DFT results

With optB88-vdW//rev-vdW-DF2, we obtain for the reaction CO2* → CO* + O* on Rh(111) (remark: not checked against measurements) a ΔE_rxn (species adsorbed separately) of -0.86 eV. Calculations on the reaction Ru(C2H5)Cp(CO)2* + O* → Ru(cyclo[CCHCHCHCH])(C2H5)(CO)2* + OH* on Ru(10-11) with RPBE//rev-vdW-DF2 (remark: this method puts whole depositions too far uphill; a ligand is bound by another atom than usual; a pose with a barely broken bond is lower) yield a ΔE_rxn (species adsorbed separately) of -0.49 eV. Calculations on the ligand transfer F* + Sn(acac)2 → acac* + SnF(acac), which hands acac to a top La atom (originally bonded to 9 F) on (0001)-oriented LaF3 surface (1.33 nm² cell) with r2SCAN+rVV10 (remark: not checked against measurements; the ligand ends on another atom) yield a reaction energy ΔE = E(separated products) − E(separated reactants) of -0.25 eV and a reaction energy of the product desorption step of 0.92 eV. Calculations on the surface reaction SiF(ads) → F(ads) + Si(ads) on Ir(211) with rev-vdW-DF2 (remark: not checked against measurements) yield a ΔE_rxn (species adsorbed separately) of 1.22 eV. With r2SCAN+rVV10//rev-vdW-DF2, we obtain for the elementary step Al(CH2CHCH2)(CH3)2* → Al(CH3)2* + CH2CHCH2* on CoAl(110) with mixed Al/Co termination (remark: this method puts whole depositions too far uphill; a bond is so stretched that an adsorbate may be little more than its pieces; the slab's lower magnetic state isn't used) a ΔE_rxn (species adsorbed separately) of 0.02 eV. Calculations on SiHF3(a) → SiHF2(a) + F(a) on the Si-terminated (111) face of NiSi2 with r2SCAN+rVV10//rev-vdW-DF2 (remark: not checked against measurements) yield a ΔE_rxn (species adsorbed separately) of -0.57 eV. Calculations on the reaction Ti(C2H4)CpCl2* → TiCpCl2* + C2H4* on Al-terminated Al3Ti(110) with rev-vdW-DF2 (remark: this method puts whole depositions too far uphill) yield a ΔE_rxn (species adsorbed separately) of -0.57 eV. Calculations on the reaction Mg(C5H5)2(g) + NH2* → NH(MgC5H5)* + C5H6(g) (exchange with a surface group; the two bonds swap partners) at a surface Ga atom on otherwise uncovered (10-10) surface of In0.25Ga0.75N (a neighbouring N bears H, 1.39 nm² cell) with r2SCAN+rVV10 (remark: not checked against measurements; one random arrangement of the alloy) yield a net reaction energy including product desorption, from separated reactants to separated products of -0.35 eV, an E_rxn with the gaseous product still adsorbed, relative to the separated reactants of -1.43 eV and an E_des (product) of 1.08 eV.